Simulation summary

InGaZnO4 (amorphous, quench rate = 270 K/ps), O atom (bonded to 1 Ga and 2 Zn; 3.42 Å from the defect) at an O vacancy holding two H (charge +2; as one H on metal and a hydroxyl; the missing O was bonded to 2 In and 2 Ga; nearest metals Ga at 1.8 Å, In at 2.0 Å, Ga at 2.4 Å, In at 2.6 Å and In at 3.7 Å) by r²SCAN (remark: such values missed their lab check; a learned potential made the glass) → C_Q (e²qQ/h) of ¹⁷O 5.40 MHz, η_Q 0.43
amorphous SiO2 with 4.1 Si-CH3 per nm², recoil ejection of Si(CH3)2 from the surface, kick along the outward normal to the group Si(CH3)2 as a whole, which has 2 Si-O bonds to the surface and whose Si lies 2.64 Å below the highest atom, 1.45 nm² cell at 0 K, one trajectory after a recoil of 15.83 eV by r2SCAN molecular dynamics (remark: a learned potential made the glass) → outward normal displacement Δz of Si(CH3)2 at 72.18 fs 3.50 Å, outward normal displacement Δz of Si(CH3)2 at 89.35 fs 4.02 Å, outward normal displacement Δz of Si(CH3)2 at 116.35 fs 4.52 Å, outward normal displacement Δz of Si(CH3)2 at 150.71 fs 5.01 Å, outward normal displacement Δz of Si(CH3)2 at 189.79 fs 5.51 Å, outward normal displacement Δz of Si(CH3)2 at 233.27 fs 6.00 Å